Computed values

## V4CrRu in Cmmm
r²SCAN results
elastic stiffness constant C$_{44}$: 93.0 GPa
elastic stiffness constant C$_{55}$: 152 GPa
elastic stiffness constant C$_{66}$: 94.6 GPa

## MgSrH$_4$ in Cmc2$_1$
r²SCAN results
elastic stiffness constant C$_{11}$: 98.5 GPa
elastic stiffness constant C$_{12}$: 18.7 GPa
elastic stiffness constant C$_{13}$: 39.3 GPa
elastic stiffness constant C$_{22}$: 63.8 GPa
elastic stiffness constant C$_{23}$: 19.4 GPa
elastic stiffness constant C$_{33}$: 60.8 GPa

## CrB in Pnma
r²SCAN results
elastic stiffness constant C$_{11}$: 359 GPa
elastic stiffness constant C$_{12}$: 99.0 GPa
elastic stiffness constant C$_{13}$: 108 GPa
elastic stiffness constant C$_{22}$: 468 GPa
elastic stiffness constant C$_{23}$: 73.6 GPa
elastic stiffness constant C$_{33}$: 428 GPa

## Sn$_4$Cu$_2$La$_3$ in C2/m
r²SCAN results
elastic stiffness constant C$_{11}$: 110 GPa
elastic stiffness constant C$_{12}$: 44.5 GPa
elastic stiffness constant C$_{13}$: 34.5 GPa
elastic stiffness constant C$_{22}$: 143 GPa
elastic stiffness constant C$_{23}$: 47.8 GPa
elastic stiffness constant C$_{33}$: 123 GPa

## AlZn$_3$Ag$_4$La$_2$ in P-4m2
r²SCAN results
elastic stiffness constant C$_{11}$: 101 GPa
elastic stiffness constant C$_{12}$: 55.3 GPa
elastic stiffness constant C$_{13}$: 74.5 GPa
elastic stiffness constant C$_{33}$: 84.7 GPa
elastic stiffness constant C$_{44}$: 23.7 GPa
elastic stiffness constant C$_{66}$: 5.7 GPa

## FeMnTaHf in F-43m
r²SCAN results
elastic stiffness constant C$_{11}$: 434 GPa
elastic stiffness constant C$_{12}$: 106 GPa
elastic stiffness constant C$_{44}$: 83.7 GPa

## Ba$_{12}$Cl$_5$F$_{19}$ in P-62m
r²SCAN results
elastic stiffness constant C$_{11}$: 89.6 GPa
elastic stiffness constant C$_{12}$: 45.0 GPa
elastic stiffness constant C$_{13}$: 38.0 GPa
elastic stiffness constant C$_{33}$: 81.9 GPa
elastic stiffness constant C$_{44}$: 20.5 GPa

## Au$_4$Mg$_2$Ca in I4/mmm
r²SCAN results
elastic stiffness constant C$_{11}$: 143 GPa
elastic stiffness constant C$_{12}$: 81.0 GPa
elastic stiffness constant C$_{13}$: 47.1 GPa
elastic stiffness constant C$_{33}$: 135 GPa
elastic stiffness constant C$_{44}$: 19.2 GPa
elastic stiffness constant C$_{66}$: 31.1 GPa

## ErPdSb in F-43m
r²SCAN results
elastic stiffness constant C$_{11}$: 159 GPa
elastic stiffness constant C$_{12}$: 70.9 GPa
elastic stiffness constant C$_{44}$: 54.1 GPa

## InAu$_2$Ca$_5$ in I4/mcm
r²SCAN results
elastic stiffness constant C$_{11}$: 55.8 GPa
elastic stiffness constant C$_{12}$: 33.6 GPa
elastic stiffness constant C$_{13}$: 27.3 GPa
elastic stiffness constant C$_{33}$: 49.8 GPa
elastic stiffness constant C$_{44}$: 19.3 GPa
elastic stiffness constant C$_{66}$: 26.3 GPa

## PdRb$_2$BrCl$_3$ in Amm2
r2SCAN+rVV10 results
elastic stiffness constant C$_{11}$: 24.4 GPa
elastic stiffness constant C$_{12}$: 10.9 GPa
elastic stiffness constant C$_{13}$: 10.4 GPa
elastic stiffness constant C$_{22}$: 26.1 GPa
elastic stiffness constant C$_{23}$: 9.2 GPa
elastic stiffness constant C$_{33}$: 21.9 GPa

## Fe$_3$Sr$_4$O$_{10}$ in I4/mmm
r2SCAN+U results
elastic stiffness constant C$_{11}$: 251 GPa
elastic stiffness constant C$_{12}$: 91.9 GPa
elastic stiffness constant C$_{13}$: 92.1 GPa
elastic stiffness constant C$_{33}$: 253 GPa
elastic stiffness constant C$_{44}$: 84.3 GPa
elastic stiffness constant C$_{66}$: 99.5 GPa

## NiCo$_2$Ti$_6$ in Fmmm
r²SCAN results
elastic stiffness constant C$_{44}$: 83.6 GPa
elastic stiffness constant C$_{55}$: 91.6 GPa
elastic stiffness constant C$_{66}$: 84.3 GPa

## ZrGeSb in P4/nmm
r²SCAN results
elastic stiffness constant C$_{11}$: 191 GPa
elastic stiffness constant C$_{12}$: 62.3 GPa
elastic stiffness constant C$_{13}$: 56.8 GPa
elastic stiffness constant C$_{33}$: 215 GPa
elastic stiffness constant C$_{44}$: 77.3 GPa
elastic stiffness constant C$_{66}$: 104 GPa

## MnTe$_2$ in Pnnm
r²SCAN results
elastic stiffness constant C$_{44}$: 16.2 GPa
elastic stiffness constant C$_{55}$: 15.7 GPa
elastic stiffness constant C$_{66}$: 34.1 GPa

## V$_5$O$_{12}$ in P1
r2SCAN+U results
elastic stiffness constant C$_{44}$: 54.3 GPa
elastic stiffness constant C$_{55}$: 58.0 GPa
elastic stiffness constant C$_{66}$: 48.0 GPa
elastic stiffness constant C$_{14}$: -3.9 GPa
elastic stiffness constant C$_{15}$: 5.4 GPa
elastic stiffness constant C$_{16}$: 10.1 GPa